Simulation summary

Compound	Space group	Case	Functional	Remark	Result
O4Sn3Zn	No. 38	-	rVV10	without LO-TO splitting	highest zone-center phonon frequency 495 cm⁻¹
TiNbGaC	P-6m2	neutral Ti-on-Nb antisite, 32-atom cell, from the pure elements	DFT (r2SCAN)	-	formation energy -0.44 eV
C2GeHf4P	No. 187	Si_C center, 1-in-8 replacement	r2SCAN+SOC	doubtful: it includes the strain energy of another functional's geometry	substitution energy 2.68 eV
Sb3Se4	R-3m	-	r2SCAN+D3(BJ)	-	lattice constant a 4.191 Å; lattice constant c 37.41 Å
GePd4Se8	No. 166	-	HSE12	-	density of states within about 0.4 eV of the Fermi level 0.341 states/eV per atom
Mo5Ag	P2/m	-	DFT (LDA)	-	computed band gap 0.00 eV
Hf6NiTe2	No. 157	Br_Te center, 1-in-6 replacement	HSEsol	-	density of states within about 0.4 eV of the Fermi level 0.500 states/eV per atom
Br2OV	No. 71	two-dimensional crystal, 2L	PBEsol+DMFT	-	largest lasting moment of a d shell in the paramagnet 1.079 μB; largest instantaneous moment of a d shell 1.692 μB